Crystal & Symmetry & Case & Functional & Remark & Result & experiment \\
\hline
ScPd2Sb & No. 71 & - & PET-OMat-S (machine-learned potential) & - & Debye temperature from elastic wave velocities 208.4 K & - \\
Li2HgGeS2Se2 & No. 42 & +2% biaxial (001) strain at constant perpendicular cell length & HSE & - & CBM effective mass 0.20 mₑ & - \\
Ag2NiAl4 & No. 166 & - & GGA-PBEsol & - & formation energy -0.17 eV/atom & - \\
TiCuAgF8 & No. 156 & P = 16 GPa & LDA & doubtful & magnetization M 0.00 μB per atom & - \\
Ni2PdCu6Sn3 & Imm2 & at 20 GPa & GGA-PBEsol & - & density of states N(E) averaged over approximately EF ± 0.4 eV 0.389 states/eV per atom & - \\
Li2InNiF8 & Cmmm & at 6 GPa & HSE & - & computed energy band gap 3.35 eV & - \\
CaFeSi2 & No. 63 & in the unit cell of CaFeGe2 & GGA-PBEsol & - & computed energy band gap 0.00 eV & - \\
ScTiMn4 & No. 123 & - & GGA-PBEsol & - & a-axis length 2.846 Å; lattice parameter c 9.456 Å; crystal density 6.777 g/cm^3; ⟨dNN⟩ 2.465 Å & - \\
C15 CaNi2 & Fd-3m & - & MACE-MPA-0 (machine-learned potential) & - & G_VRH 41.31 GPa; aggregate Young's modulus Y (VRH) 105.8 GPa; elastic constant C11 125.9 GPa; elastic constant C12 57.25 GPa; elastic constant C44 46.76 GPa; Poisson's ratio (Voigt–Reuss–Hill average) 0.280 & - \\
Ba2YAuO6 & P4/mmm & P4/mmm order with 33% unlike pairs & PET-OMAD-S (machine-learned potential) & - & relative energy E_rel (reference: Fm-3m ordering) 173.4 meV per atom & - \\
BiAsTe3 & No. 160 & - & HSE06+D3 & - & a-axis length 4.193 Å; lattice parameter c 30.23 Å; crystal density 7.216 g/cm^3; ⟨dNN⟩ 2.941 Å & - \\
Yb2NiPdSb2 & No. 115 & - & mBEEF & doubtful & V/N 21.9 Å^3/atom & - \\
ZnHfO3 & No. 167 & - & GGA-PBEsol & - & V/N 11.7 Å^3/atom & - \\
Mn2N & P-31m & spins parallel & PBEsol+SOC & - & largest on-site spin moment 1.815 Bohr magnetons; max. abs. orbital moment on a single atom 0.012 Bohr magnetons & Mn2N (orthorhombic, Pbcn): ordered moment = 1.6 μB (for Mn, 120 K) \\
HgSiS & P3m1 & - & r2SCAN+rVV10 & - & crystal density 6.220 g/cm^3; ⟨dNN⟩ 2.631 Å; a-axis length 3.286 Å; average distance from the Si site to its 3 nearest neighbors 2.304 Å & - \\
ZrRhGa & No. 189 & - & SevenNet-l3i5 (machine-learned potential) & - & formation energy -0.83 eV/atom & - \\
Na3Mn2BiO6 & C2/m & at 15 GPa & HSE & - & magnetization M 0.00 μB per atom & - \\
Cs4CdIn2Cl12 & No. 166 & in the unit cell of Cs4CdBi2Cl12 & HSE & - & computed energy band gap 3.08 eV & - \\
CoNiAg & No. 156 & in the unit cell of CoNiCu & GGA-PBEsol & - & ⟨dNN⟩ 2.358 Å; average distance from the Ag site to its 12 nearest neighbors 2.517 Å & - \\
Ti2Ag & I4/mmm & -0.75% uniaxial strain along [100] & WC & - & density of states N(E) averaged over approximately EF ± 0.2 eV 0.765 states/eV per atom; average vF 3.136 10⁵ m/s & - \\
Bi2InSe4Cl & C2/m & - & GGA-PBEsol & doubtful & εs 53.2 & - \\
Ta2RuAl3 & No. 194 & - & optB88-vdW & - & density of states N(E) averaged over approximately EF ± 0.4 eV 0.650 states/eV per atom & - \\
PbHgZnTe3 & No. 107 & P = 1 GPa & HSE & - & computed energy band gap 0.00 eV & - \\
Sn3Cd4SeTe6 & C2/m & - & HSE & - & computed energy band gap 0.00 eV & - \\